Calculated properties

## PdF2-type F<sub>2</sub>Ni, parallel spin alignment
PBEsol+SOC results
computed band gap: 0.74 eV
expt.: F2Ni (P42/mnm): band gap = 9.0 eV

## Al<sub>3</sub>As<sub>4</sub>In<sub>2</sub>P in Imm2
r2SCAN results
unit-cell edge length a: 4.094 Å
b: 4.105 Å
unit-cell edge length c: 29.05 Å
density: 4.362 g/cm³
mean distance to the closest neighbouring atom: 2.477 Å

## W2VS4Te2 in P3m1
HSE06+D3(BJ) results
net spin moment: 0.11 μB per atom

## Co<sub>6</sub>MoNi<sub>3</sub>Ti<sub>2</sub> in R3m
EAM (force field) results
cell volume per atom: 12.4 Å^3/atom

## B<sub>3</sub>Nb<sub>2</sub>Zr<sub>2</sub> in C2/m
PET-OMat-S (machine-learned potential) results
incompressibility: 155 GPa

## Al<sub>3</sub>In<sub>2</sub>N<sub>4</sub>P in I-4m2
r2SCAN results
density: 4.823 g/cm³
mean distance to the closest neighbouring atom: 2.038 Å
unit-cell edge length a: 3.410 Å
unit-cell edge length c: 23.55 Å
mean In-site bond distance (CN = 2): 2.168 Å

## Ba<sub>5</sub>SSe<sub>4</sub> in Immm
GLLB-SC results
computed E<sub>g</sub>^dir: 4.149 eV

## L21 AlCo<sub>2</sub>Fe, (110) in-plane biaxial strain of +2.4%, no out-of-plane cell relaxation
HSE06 results
computed band gap: 0.00 eV

## Al<sub>5</sub>MgSc<sub>4</sub> in P4/mmm, biaxially strained by +3% in the (001) plane
r2SCAN results
unit-cell edge length a: 3.286 Å
unit-cell edge length c: 17.81 Å
density: 2.928 g/cm³
mean distance to the closest neighbouring atom: 2.918 Å
shortest Mg–X distance (X in the first shell): 2.867 Å
longest center-to-vertex distance in the Mg coordination polyhedron: 3.286 Å

## BeMgSe<sub>4</sub>Zn<sub>2</sub> in I-42m
PBEsol results
density: 4.582 g/cm³
mean distance to the closest neighbouring atom: 2.330 Å
unit-cell edge length a: 5.641 Å
unit-cell edge length c: 10.93 Å
first-shell ⟨d⟩ at the Se site: 2.237 Å

## Co<sub>10</sub>CuRu in Cm
r2SCAN results
net spin moment: 1.53 μB per atom

## Hf<sub>3</sub>S<sub>5</sub>Te in P3m1
TM results
density of states N(E) averaged over approximately E<sub>F</sub> ± 0.2 eV: 0.201 states/eV per atom

## FeO<sub>6</sub>Pb<sub>2</sub>Ta in I4/m
r2SCAN results
remark: not the ground state; doubtful
direction-averaged hole mass m<sub>h</sub> (harmonic mean): 0.748 m0

## BrNTi in R-3m, (0001) in-plane biaxial strain of +1.5%, no out-of-plane cell relaxation
r2SCAN+D3(BJ) results
E(ε) − E(0): 4.945 meV per atom
mean in-plane normal stress in the tension-positive convention: 3.364 GPa

## Al<sub>3</sub>As<sub>5</sub>BGa in R3m, ordered R3m structure with 7% unlike-atom pairs
PET-MAD-S 1.6+D3(BJ) (machine-learned potential) results
energy per atom referenced to the R3m-ordered phase with 14% unlike pairs: 6.569 meV per atom

## PtSe<sub>3</sub>TaTe in Cm, biaxially strained by +2% in the (100) plane
rev-vdW-DF2 results
cell volume per atom: 23.8 Å^3/atom